Simulation summary

- sodium zinc oxide Na2ZnO2 [I4/mmm]: EV93 average high-frequency dielectric constant 3.039, orientationally averaged refractive index in the long-wavelength limit 1.743